Simulation summary

Ta2O5 in Cmmm by DFT-PBE => longest distance from Ta to its first shell of neighbours 2.226 Å